crystal, space group, method, formation enthalpy [eV per atom]
Sc2AlSi2, Immm, DFT (r2SCAN), -0.74